Calculated properties

bare Cu(110), reaction Ru(EtCp)2 → C14H17Ru* + H* (by C-H scission; Ru(EtCp)2 = bis(ethylcyclopentadienyl)ruthenium) at a full inhibitor layer of (dimethylamino)trimethylsilane (bound by SiMe3(NMe2) → SiC5H14N* + ½ H2; 1.9 per nm²), less one molecule per cell,, 1.08 nm² cell, gas at 10 Pa by transition-state theory on r2SCAN+rVV10 (remark: not checked against measurements; assumes that the H is carried off; with estimated vibrations) -> log10 of the site-normalized net reaction rate in s⁻¹ at 150 °C, with competing channels neglected -0.7, log10 of the site-normalized net reaction rate in s⁻¹ at 250 °C, with competing channels neglected 1.8, log10 of the site-normalized net reaction rate in s⁻¹ at 350 °C, with competing channels neglected 2.2